When Pb substituting for In in InGaTe2 (P-6m2) (1 in 8) is calculated with PBE+D3(BJ), the lattice constant a is 4.204 Å, the lattice constant c is 16.88 Å, the mean distance from the doped site to its 4 nearest neighbours is 2.971 Å and the change in volume per atom is 0.777 %.
When Fe substituting for Co in CoPd2Ni (Pmm2) (12.5% Fe) is calculated with PBEsol, the lattice constant a is 2.639 Å, the lattice constant b is 3.602 Å, the lattice constant c is 5.348 Å, the mean distance from the doped site to its 12 nearest neighbours is 2.601 Å and the change in volume per atom is 0.239 %.
We ran r2SCAN+D3(BJ) on ordered SnS1.75Te0.25 (P3m1, no. 156) and found that its lattice constant a is 3.704 Å and its lattice constant c is 24.30 Å.
We ran PBEsol on carbon replacing arsenic (next to 1 Ga and 3 In) in CuPt-ordered In0.5Ga0.5As (1 in 14) and found that its lattice constant a is 4.093 Å, its lattice constant c is 20.13 Å, its mean distance from the doped site to its 4 nearest neighbours is 2.137 Å and its change in volume per atom is -4.559 %.
When CdSnSb2 (I-42d, no. 122) (under +0.75% of biaxial strain in the (001) plane) is calculated with PBEsol, the lattice constant a is 6.545 Å and the lattice constant c is 12.77 Å.
We ran PBE on Mg substituting for Au in AuCu2AsS4 (P-42m) (1 in 4) and found that its lattice constant a is 5.488 Å, its lattice constant c is 5.381 Å, its mean distance from the doped site to its 4 nearest neighbours is 2.437 Å and its change in volume per atom is 0.344 %.
We ran PBE on lead replacing tin (site 6 of 6) in AuCu2Sn3 (Cm, no. 8) (8.33% Pb) and found that its lattice constant a is 12.87 Å, its lattice constant b is 4.304 Å, its lattice constant c is 9.131 Å, its mean distance from the doped site to its 6 nearest neighbours is 2.860 Å and its change in volume per atom is 0.847 %.
We ran r2SCAN on cadmium replacing thallium in TlIn (R-3m, no. 166) (12.5% Cd) and found that its lattice constant a is 3.384 Å, its lattice constant c is 16.70 Å, its mean distance from the doped site to its 12 nearest neighbours is 3.359 Å and its change in volume per atom is -2.152 %.